DFT results

HZO (HfZrO4) in Pc, monoclinic, gallium-tantalum pair (Ga_Hf–Ta_Hf), polar orthorhombic phase, Hf and Zr in alternate (001) planes, charge -2, atom: Ga with 5 O at 1.99 to 2.47 Å, part of the defect; r²SCAN; net Bader charge on Ga in the ground state 1.06 e
bare GaN(10-10), surface Ga atom (bonded to 3 N, and to C of the adsorbate; 0.1 Å above the adsorbate-free surface's top heavy atom) beside intact adsorbed AlMe3, coverage 1.01 per nm²; r²SCAN on r²SCAN+rVV10 geometries (remark: partly dissociated, with a bond stretched by over 18%; at best metastable, as a reacted form is lower); Ga Bader charge (ground state) 1.54 e; Bader charge of Ga with the core hole (hole charge included) 1.84 e
bare amorphous Al2O3, Ga atom (in C2H6Ga; bonded to 2 C, and to 2 O of the surface) of reacted GaMe3 (split into C2H6Ga (on O) and CH3 (on Al)), coverage 0.90 per nm²; r²SCAN on r²SCAN+rVV10 geometries (remark: one small patch, and a learned potential made the glass; other products may be lower); Ga Bader charge (ground state) 1.44 e; Bader charge of Ga with the core hole (hole charge included) 1.74 e; core-hole-induced increase in the adsorbate's Bader electron count (overestimates CT) 0.23
zinc sulfide (ZnS) in F-43m, cubic, substitutional Ga on the Zn site at the (111) intrinsic stacking fault, charge state +1; r²SCAN; gallium Bader net charge at the nearest site to the fault plane 1.35 e; d_min(Ga–X) at the site nearest the fault plane, X = any neighboring atom 2.30 angstrom; Q_Bader(Ga), far from the fault 1.34 e; nearest-neighbor distance of Ga far from the fault 2.30 angstrom
an extra Ga atom in amorphous Ta50N32O18, relaxed from the largest voids, mean over sites; r²SCAN (remark: a learned potential made the glass); net atomic charge of Ga at its resting site from Bader analysis 0.58 e; volume of the Bader basin of Ga at its resting site 15.7 Å3; magnetic moment of Ga at its equilibrium site 0 μB; dNN of Ga at its relaxed site 2.10 angstrom
3C-gallium phosphide, oxygen-zinc pair (O_P–Zn_Ga), charge state 0; r²SCAN; ⟨q_Bader⟩ over 3 Ga atoms at 2.8 Å from the defect centre 1.01 e; ⟨q_Bader⟩ over 3 P atoms at 3.0 Å from the defect centre -0.81 e; ⟨q_Bader⟩ over 2 P atoms at 3.9 Å from the defect centre -0.80 e; ⟨q_Bader⟩ over 2 Ga atoms at 4.0 Å from the defect centre 0.80 e; ⟨q_Bader⟩ over 3 P atoms at 4.8 Å from the defect centre -0.80 e; ⟨q_Bader⟩ over 3 Ga atoms at 4.9 Å from the defect centre 0.79 e
NiSi2 in Fm-3m, Ga migration by the vacancy mechanism, on Si's site, paired with a vacancy of Si; r²SCAN; net Bader charge of the Ga atom in the transition state 0.48 e; μ(Ga) at the transition state 0 μB; V_rel (saddle point) -4.9 Å3; shortest Ga-Ni interatomic distance at the saddle point 2.38 angstrom; shortest Ga-Si interatomic distance at the saddle point 2.66 angstrom